Formula  Symmetry  System  Functional  Remark  Result  expt.
Cu2ZnSiS4  Pmn21  As substituting for S (site 1 of 3), 1 in 16  HSE06  -  computed widest band gap in the vicinity of the Fermi level 1.479 eV; computed electronic gap between occupied and empty levels 0.692 eV; cell spin magnetic moment 1 μB; maximum atom-resolved spin moment 0.228 μB  undoped Cu2ZnSiS4 (wurtz-stannite, Pmn21): band gap 2.99 eV (indirect, E perpendicular to c, extrapolated to 0 K)
CaCuSn  P4/nmm  (100) surface, 6.7 Å film  PBEsol  -  γ$_{surf}$ 0.9 J/m^2  -
(001) Pb$_{2}$HgBr$_{4}$ surface  C2/m  21.7-Å-thick slab  PBEsol  -  γ$_{surf}$ 0.2 J/m^2  -
(11$\bar{2}$0) CuMgAs surface  P6$_{3}$mc  8.2-Å-thick slab  HSE06  -  computed bandgap 0.3 eV  -
HfAg$_{2}$RbCsSe$_{4}$  P2  neutral Ag vacancy (site 1 of 2), supercell size: 36 atoms, reference: pure elements  mBEEF  doubtful: it includes the strain energy of another functional's geometry  E$_{f}$ 1.3 eV  -
BaInSnH  P3m1  Si substituting for In, 1 in 9  optB88-vdW  doubtful: it includes the strain energy of another functional's geometry  ΔE$_{sub}$ 0.6 eV  -
LuY$_{2}$La$_{3}$O$_{9}$  P3m1  -  HSE06  -  computed widest band gap in the vicinity of the Fermi level 3.131 eV; computed electronic gap between occupied and empty levels 3.131 eV  -
Ni$_{2}$Pt$_{2}$Co$_{3}$Fe$_{3}$  P4mm  neutral Fe vacancy (site 2 of 3), simulation box of 40 atoms  PBEsol  -  near-Fermi-level density of states (DOS, window half-width ≈ 0.4 eV) 1.010 states/eV per atom; spin polarisation in the vicinity of the Fermi level -43.19 %; cell spin magnetic moment 58.5 μB; maximum atom-resolved spin moment 2.800 μB  -
Ru$_{3}$WTa$_{4}$  I4/mmm  -  r2SCAN  -  near-Fermi-level density of states (DOS, window half-width ≈ 0.4 eV) 0.812 states/eV per atom  -
Ni$_{2}$CuMg$_{5}$O$_{8}$  P4/mmm  neutral O vacancy (next to 2 Mg and 4 Ni), simulation box of 32 atoms  r2SCAN  -  near-Fermi-level density of states (DOS, window half-width ≈ 0.4 eV) 0.132 states/eV per atom; spin polarisation in the vicinity of the Fermi level 0.26 %; cell spin magnetic moment 5.272 μB; maximum atom-resolved spin moment 1.469 μB  -
Ru2Co  P-6m2  (11-20) surface, 4.0 Å film  r²SCAN+rVV10  -  WF 4.4 eV  -
ordered Cs$_{0.75}$Rb$_{0.25}$F$_{2}$  Immm  -  r2SCAN  -  speed of sound (shear waves, polycrystal) 1.758 km/s; θ$_{D}$ from the mean sound velocity 212.1 K  -
In4Ga4Se5Te3  Pm  neutral Te-on-Se antisite (site 2 of 5), 32-atom cell, from the pure elements  rVV10  -  E$_{f}$ 0.4 eV  -
ZnIrMg  Imma  Au on the Ir site, 25% Au-doped  r2SCAN  -  near-Fermi-level density of states (DOS, window half-width ≈ 0.4 eV) 0.401 states/eV per atom  -
(101) RhTa$_{2}$Zr$_{2}$ surface  I4/mmm  13.0-Å-thick slab  HSE06  -  computed bandgap 0.0 eV  -
ordered In$_{0.75}$Ga$_{0.25}$As$_{0.25}$Sb$_{0.75}$  R3m  -  SevenNet-l3i5 (machine-learned potential)  -  lowest q = 0 optical phonon frequency ν$_{opt}$ (minus sign if imaginary) 26.63 cm⁻¹  -